DFT results

DFT-PBEsol run on CoPt2 [I41/amd], magnetic ordering: ferromagnetic finished: formation energy from the elements = -0.07 eV atom⁻¹
LAK run on Mn2NiGa3 [P4/mmm] finished: magnetic moment = 0.89 μB per atom
DFT-HSE06 run on Sr2AuAsO6 [C2/m], (010) biaxial strain, ε_∥ = +1.5%, ε_⊥ = 0 finished: mean distance to the closest neighbouring atom = 2.000 angstrom, d_min(As–first shell) = 1.775 angstrom, longest As–neighbour distance in the first coordination sphere = 1.915 angstrom
DFT (LDA) run on MgGa3 [Pm-3m] finished: density of electronic states g(E) within roughly 0.2 eV on either side of the Fermi level = 0.342 states/eV per atom
vdW-DF-C09 run on MgTiHgGa [Pmmm] finished: density of electronic states g(E) within roughly 0.2 eV on either side of the Fermi level = 0.455 states/eV per atom, mean Fermi speed = 4.362 10⁵ m/s, Voigt–Reuss–Hill shear modulus = 54.43 GPa, E_VRH = 137.8 GPa, Poisson's ratio (Voigt–Reuss–Hill average) = 0.265, aggregate compressional wave velocity V_P = 4.559 km s⁻¹
PET-OMAD-S (machine-learned potential) run on CaMgMo2N6 [P1], biaxial ε_∥ = -1%, (010) plane finished: strain-induced change in total energy = 1.112 meV/atom, mean in-plane stress (negative in compression) = -1.315 GPa
DFT-HSE06 run on Cd2Zn5S7 [R3m] finished: calculated band-gap energy = 2.64 eV
vdW-DF2 run on Sr4AuIn3 [Pmm2] finished: V/N = 36.4 Å³ per atom